Simulation summary

| compound | space group | system | theory | remark | result |
|---|---|---|---|---|---|
| pristine (111) facet of Au | - | ordered monolayer of the phosphonic acid C18H39O3P (R-PO(OH)2 → RPO3H* + ½ H2, R = octadecyl) | BEEF-vdW on rev-vdW-DF2 geometries | not checked against measurements; without the herringbone reconstruction; a small difference, which magnifies errors | energy change per molecule added on taking the packing density from 3.43 to 3.92 per nm² (negative if energy is released) -0.1 eV; energy change per molecule added on taking the packing density from 3.92 to 4.58 per nm² (negative if energy is released) -0.9 eV |
| monoclinic ZrO2 | P21/c | vacancy of O next to interstitial H, charge -1, at a 4-fold site of O, C1 symmetry, local vibrational mode: the highest of 2 | PBEsol at r2SCAN's lattice | the structure may be metastable in r2SCAN | harmonic mode frequency ω (72-site supercell, Brillouin zone sampled at one point) 1383 cm-1 |
| zinc-blende GaAs | F-43m | Si on Ga's site next to a vacancy of As, net spin 0 μB at charge 0 and 1 μB at charge -1 | HISS | the same atoms are lower as another defect; such values missed their lab check | emission bandwidth at 0 K for hole capture by a center of charge -1 0.14 eV |
| pristine copper (111) substrate | - | C atom (bonded to H and 2 O) of intact adsorbed HCOOH, at a coverage of 1.14/nm² | RPBE ΔSCF on r2SCAN+rVV10 geometries | - | C 1s core-electron binding energy (CEBE) from EF on a scale anchored to one measured line 287.45 eV |
| fluorinated w-ZnO(10-10) (11.9 F/nm²) | - | ligand transfer F* + NbCl5 → Cl* + NbFCl4, which hands Cl to a top Zn atom (originally bonded to 4 F and 1 O), surface area of 1.34 nm² per cell | ωB97M-V//r2SCAN+rVV10 | not checked against measurements; a ligand has nearly transferred in the adsorbed state; the surface is metastable, as it has a lower form | adsorption energy before reaction (negative if bound) -1.73 eV |
| a-GaZnO (Ga:Zn = 1:1) | - | Zn atom (neighbours O at 1.88, 1.97 and 2.01 Å; nearest metal Zn at 2.81 Å; 1.7 Å from the defect) at an O vacancy (charge +1; the missing O was bonded to 1 Ga and 3 Zn; nearest metals Zn at 1.6 Å, Zn at 1.7 Å, Zn at 2.4 Å, Ga at 3.1 Å and Ga at 3.3 Å) | DFT (r2SCAN) | a learned potential made the glass; this form is never the stable one in HSE06 | l = 0 component of the spin population in the atom's PAW augmentation sphere 0.061 electrons; p component of the local spin magnetization in the PAW sphere 0.062 electrons; spin-up minus spin-down d occupation in the atom's PAW sphere 0.007 electrons |
| amorphous In-Ga-Zn oxide (In:Ga:Zn = 1:1:2) | - | Zn atom (neighbours O at 1.96, 1.98, 2.03 and 2.03 Å; nearest metal Zn at 3.08 Å; 2.02 Å from the defect) at an O vacancy (charge +1; the missing O was bonded to 2 Ga and 1 Zn; nearest metals Ga at 1.5 Å, Ga at 1.8 Å, Zn at 2.0 Å, In at 3.2 Å and Zn at 3.2 Å) | LAK on r2SCAN geometries | not checked against measurements; a learned potential made the glass; the structure isn't a minimum in HSE06; the isotropic part lacks core polarization; this form is never the stable one in HSE06 | isotropic ⁶⁷Zn hyperfine coupling constant -17.2 MHz; principal ⁶⁷Zn HFCC (smallest in magnitude) -13.9 MHz; ⁶⁷Zn HFC tensor principal value of intermediate magnitude -18.2 MHz; largest-magnitude principal value of the ⁶⁷Zn hyperfine tensor -19.4 MHz |
| proton bound to O at the head-to-tail 90° domain wall on (011) in polar orthorhombic (Pca21) HfO2 | - | a twin that exchanges b and c, by the operation (a,c,b), charge +1, defect at (0.25, 0.75, 0.75) of the non-polar parent's cell, 3-fold O site, one defect per 74 Å² of wall | PBEsol on r2SCAN+rVV10 geometries | not checked against measurements; the periodic cell distorts the wall's potential step; uncorrected for its images' field, which can attract the wall | magnitude of ΔE between the domains on either side of the wall 0.002 eV |